Calculated properties

rhombohedral CrTa<sub>3</sub>(PO<sub>4</sub>)<sub>6</sub> (No. 146) by r2SCAN+U -> ⟨V<sub>Bader</sub>⟩(Cr) 7.5 Å^3, ⟨V<sub>Bader</sub>⟩(Ta) 8.9 Å^3, ⟨V<sub>Bader</sub>⟩(P) 2.8 Å^3, ⟨V<sub>Bader</sub>⟩(O) 16.2 Å^3
tetragonal YPtAl<sub>5</sub> (No. 123) by DFT-r2SCAN -> ⟨V<sub>Bader</sub>⟩(Y) 15.4 Å^3, ⟨V<sub>Bader</sub>⟩(Pt) 39.8 Å^3, ⟨V<sub>Bader</sub>⟩(Al) 14.5 Å^3
tetragonal Mg<sub>3</sub>Pd<sub>12</sub>Cu (No. 123) by DFT-r2SCAN -> ⟨V<sub>Bader</sub>⟩(Mg) 5.3 Å^3, ⟨V<sub>Bader</sub>⟩(Pd) 17.6 Å^3, ⟨V<sub>Bader</sub>⟩(Cu) 11.3 Å^3
hexagonal PbSe (No. 194) by r2SCAN+rVV10 -> ⟨V<sub>Bader</sub>⟩(Pb) 30.0 Å^3, ⟨V<sub>Bader</sub>⟩(Se) 38.4 Å^3
tetragonal Pt<sub>4</sub>Sn (No. 87) by DFT-r2SCAN -> ⟨V<sub>Bader</sub>⟩(Pt) 16.8 Å^3, ⟨V<sub>Bader</sub>⟩(Sn) 13.6 Å^3
monoclinic AuGeSb (No. 5) by r2SCAN+rVV10 -> ⟨V<sub>Bader</sub>⟩(Au) 26.2 Å^3, ⟨V<sub>Bader</sub>⟩(Ge) 19.8 Å^3, ⟨V<sub>Bader</sub>⟩(Sb) 26.9 Å^3
tetragonal YPdIn<sub>6</sub> (No. 123) by DFT-r2SCAN -> ⟨V<sub>Bader</sub>⟩(Y) 21.0 Å^3, ⟨V<sub>Bader</sub>⟩(Pd) 21.5 Å^3, ⟨V<sub>Bader</sub>⟩(In) 25.7 Å^3
NbV2Ga (P4/mmm) by DFT-r2SCAN -> ⟨V<sub>Bader</sub>⟩(Nb) 17.6 Å^3, ⟨V<sub>Bader</sub>⟩(V) 12.9 Å^3, ⟨V<sub>Bader</sub>⟩(Ga) 17.9 Å^3
tetragonal FeNi<sub>4</sub>Zn<sub>5</sub> (No. 123) by DFT-r2SCAN -> ⟨V<sub>Bader</sub>⟩(Fe) 12.7 Å^3, ⟨V<sub>Bader</sub>⟩(Ni) 11.9 Å^3, ⟨V<sub>Bader</sub>⟩(Zn) 11.5 Å^3
tetragonal Ti<sub>2</sub>AgIn<sub>3</sub> (No. 123) by DFT-r2SCAN -> ⟨V<sub>Bader</sub>⟩(Ti) 14.0 Å^3, ⟨V<sub>Bader</sub>⟩(Ag) 19.4 Å^3, ⟨V<sub>Bader</sub>⟩(In) 22.7 Å^3
PbTh(AsO4)2 (C2/m) by DFT-r2SCAN -> ⟨V<sub>Bader</sub>⟩(Pb) 22.6 Å^3, ⟨V<sub>Bader</sub>⟩(Th) 18.6 Å^3, ⟨V<sub>Bader</sub>⟩(As) 8.1 Å^3, ⟨V<sub>Bader</sub>⟩(O) 17.1 Å^3
rhombohedral V<sub>2</sub>IrC (No. 160) by DFT-r2SCAN -> ⟨V<sub>Bader</sub>⟩(V) 8.5 Å^3, ⟨V<sub>Bader</sub>⟩(Ir) 18.7 Å^3, ⟨V<sub>Bader</sub>⟩(C) 9.8 Å^3